- FePd₈ (space group No. 139), non-spin-polarized: DFT (PBEsol) near-Fermi-level density of states (DOS, window half-width ≈ 0.4 eV) 1.905 states/eV per atom, relative energy vs. the run started from ferromagnetic order 1505 meV per Fe atom
- Sc₃Y₂Ga₂N₇ (space group No. 160), ε_biax = +2.4% in the (0001) plane: EV93 calculated energy band gap 0.6 eV
- Ni4Pt4Cu (space group I4/mmm), -3% biaxial strain in the (110) plane: DFT (PBEsol) unit cell dimension a 7.953 angstrom, c-axis lattice parameter 3.558 angstrom, ρ_calc 15.95 g cm⁻³, mean distance to the closest neighbouring atom 2.503 angstrom, shortest Cu nearest-neighbour distance 2.522 angstrom, longest Cu–neighbour distance in the first coordination sphere 2.730 angstrom
- AgSnTlS₃ (space group No. 63), +1.6% biaxial strain in (001), no Poisson relaxation: HSE06 hybrid DFT strong-absorption onset (α = 10 μm⁻¹) 2.107 eV, reflectivity at 589 nm 33.66 %, real refractive index (589 nm) 3.701, real refractive index (193 nm) 1.461, optical extinction coefficient at a wavelength of 193 nm 1.881
- TaCo2Al5 (space group I4/mmm): DFT (PBEsol) average volume per atom 13 Å³ per atom
- IrPtNi₂Al₄ (space group No. 107): HSE06 hybrid DFT calculated energy band gap 0.0 eV
- beta-aluminium titanate: vdW-DF2 hole effective mass (harmonic mean over directions) 1.087 m0
- Mg₂TaS₃ (space group No. 164): SevenNet-0 (machine-learned potential) (remark: without LO-TO splitting) highest-frequency Γ mode without LO–TO splitting 331 1/cm
- Ca3LaSe4 (space group Cmmm), -2.25% uniaxial strain along [010], other dimensions held: r2SCAN meta-GGA mean distance to the closest neighbouring atom 2.916 angstrom, shortest La nearest-neighbour distance 2.968 angstrom, longest La–neighbour distance in the first coordination sphere 3.031 angstrom
- C10H2CuF12O4 (space group P-1), at 1 GPa: optB86b-vdW magnetization M 0.0 μB/atom
- TiIr (space group No. 123), [001] axis strained uniaxially by -0.8%: DFT-LDA near-Fermi-level density of states (DOS, window half-width ≈ 0.2 eV) 1.014 states/eV per atom, Fermi-surface average of vF 4.173 10⁵ m/s
- Pd₃S (space group No. 63), [100] axis strained uniaxially by +3%: DFT (PBEsol) average volume per atom 15 Å³ per atom